compound & system & theory & remark & result \\
\hline
the gas-phase reaction Ru(chd)(CO)2 + Si(OH)3(Si(OH)3) → Ru(Si(OH)3)2(chd)(CO)2 & second reactant: a molecular model of an oxygen vacancy, which is an Si-Si bond; surface modeled: silica; chd: 1,3-cyclohexadiene & r2SCAN-D4//ωB97X-D3(BJ) & not checked against measurements & enthalpy change of the reaction at 298 K -172.4 kJ mol⁻¹ \\
homogeneous gas-phase silylation step RhCl(PF3)2 + SiH4 → Rh(SiH3)(PF3)2 + HCl & - & r2SCAN-D4//ωB97X-D3(BJ) & not checked against measurements & enthalpy change of the reaction at 298 K 47.7 kJ mol⁻¹ \\
gas-phase reaction Al(CH3)3 + Si(OH)(NH2)3 → Al(OSi(NH2)3)(CH3)2 + CH4 & second reactant: a molecular model of a silanol on nitride; surface modeled: silicon nitride & PBE0-D3(BJ)//ωB97X-D3(BJ) & not checked against measurements; the new group bends back onto the metal, which a surface may not allow & enthalpy change of the reaction at 298 K -206.8 kJ mol⁻¹ \\
the gas-phase ligand exchange InCl3 + AlH3 → InHCl2 + AlH2Cl & - & ωB97M-V//ωB97X-D3(BJ) & not checked against measurements & enthalpy change of the reaction at 298 K -77.1 kJ mol⁻¹; Gibbs free energy of reaction at 100 °C and 1 bar -85.6 kJ mol⁻¹; Gibbs free energy of reaction at 200 °C and 1 bar -88.3 kJ mol⁻¹; Gibbs free energy of reaction at 300 °C and 1 bar -91.1 kJ mol⁻¹; Gibbs free energy of reaction at 400 °C and 1 bar -94.1 kJ mol⁻¹ \\
formation of CuHClI from CuI and HCl by gas-phase oxidative addition & - & ωB97M-V//ωB97X-D3(BJ) & this method missed its lab check on transition metals' reaction enthalpies; a species has a lower, rearranged form; the path may end in a higher isomer of the product; a species is a high-lying triplet, not what would really form & enthalpy change of the reaction at 298 K 156.7 kJ mol⁻¹; Gibbs free energy of reaction at 100 °C and 1 bar 196.1 kJ mol⁻¹; Gibbs free energy of reaction at 200 °C and 1 bar 206.6 kJ mol⁻¹; Gibbs free energy of reaction at 300 °C and 1 bar 217.1 kJ mol⁻¹; Gibbs free energy of reaction at 400 °C and 1 bar 227.5 kJ mol⁻¹ \\
the gas-phase reaction SiMe3(NHSiMe3) + NH3 → SiMe3(NH2) + SiMe3(NH2) & - & ωB97M-V//PBE0-D3(BJ) & not checked against measurements & reaction enthalpy ΔH_r at T = 298 K 16.5 kJ mol⁻¹; free energy change ΔG for the reaction at 298 K, 1 bar 5 kJ mol⁻¹; free energy change ΔG for the reaction at 500 K, 1 bar -5 kJ mol⁻¹; free energy change ΔG for the reaction at 700 K, 1 bar -16 kJ mol⁻¹ \\
gas-phase reaction CH3C(O)OH + Si(O)(OSiH3)3 → CH2C(O)OH + Si(OH)(OSiH3)3 & second reactant: a molecular model of a non-bridging oxygen, which is an Si-O radical; surface modeled: silica & r2SCAN-D4//ωB97X-D3(BJ) & not checked against measurements & enthalpy change of the reaction at 298 K -100.1 kJ mol⁻¹ \\
gas-phase reaction MoOF4 + C6H5OH → MoO(OC6H5)F3 + HF & second reactant: a molecular model of a phenolic hydroxyl; surface modeled: an oxidised carbon mask, or a resist & ωB97M-V//ωB97X-D3(BJ) & not checked against measurements & enthalpy change of the reaction at 298 K 6.5 kJ mol⁻¹; Gibbs free energy of reaction at 100 °C and 1 bar 12.7 kJ mol⁻¹; Gibbs free energy of reaction at 200 °C and 1 bar 15.4 kJ mol⁻¹; Gibbs free energy of reaction at 300 °C and 1 bar 18.0 kJ mol⁻¹; Gibbs free energy of reaction at 400 °C and 1 bar 20.7 kJ mol⁻¹ \\
the gas-phase reaction MoCl5 + Si(NH2)4 → Mo(NH2)Cl4 + SiCl(NH2)3 & second reactant: a molecular model of an amino group; surface modeled: silicon nitride & CCSD(T)//ωB97X-D3(BJ) & not checked against measurements & enthalpy change of the reaction at 298 K -64.5 kJ mol⁻¹ \\
gas-phase reaction SbF3 + NH3 → SbF2(NH2) + HF & - & CCSD(T)//PBE0-D3(BJ) & not checked against measurements & reaction enthalpy ΔH_r at T = 298 K 52.8 kJ mol⁻¹ \\
homogeneous gas-phase silylation step BCl3 + SiH2Cl2 → BCl2SiHCl2 + HCl & - & r2SCAN-D4//ωB97X-D3(BJ) & not checked against measurements & enthalpy change of the reaction at 298 K 91.6 kJ mol⁻¹ \\
homogeneous gas reaction SiHCl3 + OH → SiCl3 + H2O (abstraction route) & - & ωB97M-V//ωB97X-D3(BJ) & - & enthalpy change of the reaction at 298 K -101.4 kJ mol⁻¹; Gibbs free energy of reaction at 100 °C and 1 bar -105.4 kJ mol⁻¹; Gibbs free energy of reaction at 200 °C and 1 bar -106.3 kJ mol⁻¹; Gibbs free energy of reaction at 300 °C and 1 bar -107.2 kJ mol⁻¹; Gibbs free energy of reaction at 400 °C and 1 bar -107.9 kJ mol⁻¹ \\
ligand-exchange pathway from RuF5 + SiH2Cl2 to RuHF4 + SiHCl2F in the gas phase & - & r2SCAN-D4//ωB97X-D3(BJ) & not checked against measurements & enthalpy change of the reaction at 298 K -207.4 kJ mol⁻¹ \\
gas-phase reaction HCl + SiH(NH2)3 → H2 + SiCl(NH2)3 & second reactant: a molecular model of a hydride on nitride; surface modeled: silicon nitride & r2SCAN-D4//ωB97X-D3(BJ) & not checked against measurements & enthalpy change of the reaction at 298 K -110.7 kJ mol⁻¹ \\
the gas-phase reaction CH2CHNH2 → CH2CH + NH2 & - & RPBE//PBE0-D3(BJ) & not checked against measurements & reaction enthalpy Δ_rH at T = 298 K 398.4 kJ mol⁻¹ \\
gas-phase reaction CuO → Cu + O & - & r2SCAN-D4//PBE0-D3(BJ) & not checked against measurements & reaction enthalpy Δ_rH at T = 298 K 317.9 kJ mol⁻¹ \\
the gas-phase abstraction MoOF4 + CH3 → MoOF3 + CH3F & - & PW6B95-D3(BJ)//ωB97X-D3(BJ) & the same calculation in ωB97M-V missed its lab check on transition metals' reaction enthalpies & enthalpy change of the reaction at 298 K -45.6 kJ mol⁻¹ \\
gas-phase reaction Ta(NtBu)(NEt2)3 + NH3 → Ta(NtBu)(NH2)(NEt2)2 + HNEt2 & - & ωB97M-V//PBE0-D3(BJ) & not checked against measurements & reaction enthalpy ΔH_r at T = 298 K 5.9 kJ mol⁻¹; free energy change ΔG for the reaction at 298 K, 1 bar -9 kJ mol⁻¹; free energy change ΔG for the reaction at 500 K, 1 bar -21 kJ mol⁻¹; free energy change ΔG for the reaction at 700 K, 1 bar -34 kJ mol⁻¹ \\
gas-phase reaction MoO2Br → MoOBr + O & - & ωB97M(2)//PBE0-D3(BJ) & not checked against measurements & reaction enthalpy Δ_rH at T = 298 K 624.3 kJ mol⁻¹ \\
the gas-phase abstraction Pt(CH3)2(cod) + CH3 → Pt(CH2)(CH3)(cod) + CH4 & cod: 1,5-cyclooctadiene & PW6B95-D3(BJ)//ωB97X-D3(BJ) & the same calculation in ωB97M-V missed its lab check on transition metals' reaction enthalpies & enthalpy change of the reaction at 298 K -38.5 kJ mol⁻¹ \\
the gas-phase reaction HF + Si(OCH3)(OSiH3)3 → Si(OH)(OSiH3)3 + CH3F & second reactant: a molecular model of a methoxy group; surface modeled: silica & ωB97M-V//ωB97X-D3(BJ) & not checked against measurements & enthalpy change of the reaction at 298 K -1.2 kJ mol⁻¹; Gibbs free energy of reaction at 100 °C and 1 bar -7.4 kJ mol⁻¹; Gibbs free energy of reaction at 200 °C and 1 bar -9.5 kJ mol⁻¹; Gibbs free energy of reaction at 300 °C and 1 bar -11.6 kJ mol⁻¹; Gibbs free energy of reaction at 400 °C and 1 bar -13.7 kJ mol⁻¹ \\
gas-phase reaction NH3 + Si(O)(OSiH3)2 → Si(OH)(NH2)(OSiH3)2 & second reactant: a molecular model of a silanone, which is an Si=O; surface modeled: silica & PW6B95-D3(BJ)//ωB97X-D3(BJ) & not checked against measurements & enthalpy change of the reaction at 298 K -250.8 kJ mol⁻¹ \\
formation of Pt(CH3)2(NH2)2 from Pt(CH3)2 and N2H4 by gas-phase oxidative addition & - & CCSD(T)//ωB97X-D3(BJ) & the same calculation in ωB97M-V missed its lab check on transition metals' reaction enthalpies & enthalpy change of the reaction at 298 K -135.4 kJ mol⁻¹ \\
gas-phase reaction SiH3(GeH3) → SiH2 + GeH4 & - & CCSD(T)//PBE0-D3(BJ) & - & reaction enthalpy ΔH_r at T = 298 K 237.4 kJ mol⁻¹ \\